Computed values

Calculations on SnHfGeSiO8 (space group Pm) with HSE06 hybrid DFT (remark: doubtful: it includes the strain energy of another functional's geometry) yield an enthalpy of mixing ΔH_mix from the Pm end members SnGe2SiO8 and SnHf2SiO8 of 20.98 meV/atom.